Simulation summary

With r²SCAN+rVV10, we obtain for a 2D sheet of orthorhombic tungsten ditelluride (layer count 2) a density of states within about 0.2 eV of the Fermi energy of 0.157 states/eV per atom.
Calculations on a sheet of B2CTe in R3m (4 layers) with rVV10 yield a density of states within about 0.2 eV of the Fermi energy of 0.245 states/eV per atom.
Calculations on a (111)-oriented surface of bcc tungsten (6.4 Å thick film) with r2SCAN meta-GGA yield a density of states within about 0.2 eV of the Fermi energy of 0.833 states/eV per atom.
With DFT (PBEsol), we obtain for hafnium nitride in P6₃mc, No. 186 a density of states within about 0.2 eV of the Fermi energy of 0.664 states/eV per atom and a mean carrier speed at the Fermi energy of 4.303 10⁵ m/s.
With DFT-LDA, we obtain for IrRuGeSi in P4mm, No. 99 a density of states within about 0.2 eV of the Fermi energy of 0.476 states/eV per atom.
With DFT (PBE), we obtain for a (001)-oriented film of Pt₂Mo (~12 Å thick, outermost Pt replaced by Ag) a density of states within about 0.2 eV of the Fermi energy of 0.754 states/eV per atom.
With DFT (PBE), we obtain for a (010)-oriented surface of C54 titanium disilicide in Fddd, No. 70 (4.1 Å thick film) a density of states within about 0.2 eV of the Fermi energy of 0.775 states/eV per atom.
Calculations on HfZr2N3 in P-3m1 with DFT-LDA yield a density of states within about 0.2 eV of the Fermi energy of 0.315 states/eV per atom.
With DFT (PBEsol), we obtain for a (001)-oriented surface of AgCa in Cmcm, No. 63 (9.1 Å thick film) a density of states within about 0.2 eV of the Fermi energy of 0.564 states/eV per atom.
With PW91, we obtain for a (112̄0)-oriented surface of ordered Zr₀.₅Ti₀.₅N in P6̄m2, No. 187 (9.1 Å thick film) a density of states within about 0.2 eV of the Fermi energy of 0.531 states/eV per atom.
With DFT (PBE), we obtain for bcc iron a density of states within about 0.2 eV of the Fermi energy of 0.909 states/eV per atom, a mean carrier speed at the Fermi energy of 4.096 10⁵ m/s, a DOS spin polarization near EF of 47.96 % and a largest on-site spin moment of 2.199 μ_B. When it is measured, the ordered moment is 2.2 μB (bcc, for Fe, 0 K, neutron diffraction).
With AM05, we obtain for a (0001) film of Ti (about 12 Å thick) a density of states within about 0.2 eV of the Fermi energy of 0.943 states/eV per atom.